r2SCAN gives a Zn atom (bonded to 4 O at 1.94 to 2.14 Å) in amorphous Ga-Zn oxide (Ga:Zn = 1:2) (defect-free, quenched sample 4) (remark: such values missed their lab check; a learned potential made the glass) a nuclear quadrupole coupling constant C_Q of ⁶⁷Zn of -17.2 MHz and an EFG tensor asymmetry of 0.82. rev-vdW-DF2 predicts that H2O adsorbed on the Mo(321) surface precovered with 1.2 × 10^14 C6H6/cm² (slab area 1.67 × 10⁻¹⁴ cm² per cell) has a Bader net charge Q_ads of -0.07 e, a ΔΦ_ads of -0.01 eV and a highest harmonic wavenumber of the adsorbate of 3524 cm-1. ωB97M-V//r2SCAN+rVV10 predicts that the reaction GeH2(g) + Cl* → GeH2Cl* (insertion in a surface bond) at a surface Ge atom on chlorine-passivated germanium (001) surface with 2×1 periodicity (slab model with a 2.56 nm² lateral cell) (remark: not checked against measurements; a barrierless path may exist; a lower path may exist) has an Ea, largest rise from a local minimum to a saddle point of 0.06 eV. RPBE gives In at the coincidence boundary between Cu (001) and TiN (001) (0.83 nm² of interface per solute atom, surface cell ratio 13:9, relative rotation 33.7°, residual TiN strain 1.5% / 1.5%) (remark: the same calculation in r2SCAN missed its lab check; an idealized interface, with no sites tried inside the TiN) a change in ideal work of separation per segregant atom, Rice-Wang thermodynamic model, segregant on the Cu fracture surface (negative if embrittling) of -0.46 eV. r2SCAN ΔSCF on HSE06 geometries predicts that a Hf atom (bonded to 5 O at 2.03 to 2.46 Å and 1 N at 2.08 Å; bonded to the added N; 0.3 Å into the amorphous HfO2 from the interface) at an O vacancy with added N (charge -1; 0.9 Å into the amorphous InGaZn4O7 from the interface) in a stack of a-HfO2/a-InGaZn4O7 stack (remark: atoms' shifts narrowly missed their lab check; one small model of the interface; the frozen core made Hf's shifts 21% too large in test molecules) has a Hf 4f BE shift (reference: mean peak position inside the amorphous HfO2, defect absent) of -0.45 eV. HSE06 on r2SCAN geometries predicts that the F-43m BAs host with zinc incorporated at 1.56% of the boron lattice positions (5.7×10²⁰ cm⁻³) (neutral dopants in a periodic supercell, undoped r2SCAN lattice parameters, without SOC) (remark: this method missed its lab check) has a free-hole optical mass m_opt of 0.369 m0 and a Drude plasma frequency of 1.46 eV. r2SCAN gives BAs (F-43m) with a substitutional germanium concentration of 2.3×10²¹ cm⁻³ (6.25% of the boron sublattice) (neutral dopants in a periodic supercell, undoped r2SCAN lattice parameters, without SOC) (remark: not checked against measurements) a calculated Eg (undoped host) of 1.368 eV. rev-vdW-DF2 predicts that CH4* dissociation into CH3* and H* on Si-terminated NbSi2(10-12) with 3.9 preadsorbed Cl atoms per nm² (slab area 1.53 × 10⁻¹⁴ cm² per cell) (remark: this method missed its lab check on clean surfaces' barriers) has an energy barrier for the surface reaction from the adsorbed initial state of 1.44 eV, a reverse activation barrier from the separately adsorbed products of 1.56 eV, an energy of the activated complex relative to the reactant in the gas phase of 1.28 eV and a change in transition-state energy from the clean surface, with both energies relative to the gas of 0.31 eV. HSE06 predicts that Te on the O site in bixbyite In2O3 (Ia-3) (total spin moment of 1 μB in the +5 charge state and 0 μB in the +4 charge state) (remark: one charge is never the lowest (negative U); it has rearranged away from the named sites; an unsure charge correction; such barriers missed their lab check, and real ones can be far lower) has a nonradiative electron capture barrier in the Marcus approximation, charge state +5 before capture of 0.37 eV. HSE06 predicts that Li on the Bi site in rhombohedral Bi2Se3 (remark: a charge may not be stable; a further charge may be stable; this method missed its lab check) has a most positive thermodynamically stable charge state of 2 e and a minimum stable charge q_min of -2 e. HSE06 on r2SCAN geometries gives an O atom (bonded to 3 Ga; 3.92 Å from the defect) at an O vacancy (charge 0; the missing O was bonded to 3 Ga; nearest metals Ga at 2.1 Å, Ga at 2.1 Å, Ga at 2.3 Å, Ga at 3.0 Å and Ga at 3.2 Å) in amorphous-phase Ga2O3 (remark: such values missed their lab check; a learned potential made the glass) a ¹⁷O quadrupole coupling C_Q (eQV_zz/h) of 6.11 MHz. PBEsol on HSE06 geometries gives F on O's site next to F on O's site in cubic Y2O3 (Ia-3) (charge -1, spin 1/2, about C1 symmetry, nucleus: Y with 4 O at 2.19 to 2.34 Å and 1 F at 2.34 Å, with the most spin) a Voronoi atomic spin population ρ of 0.214 electrons.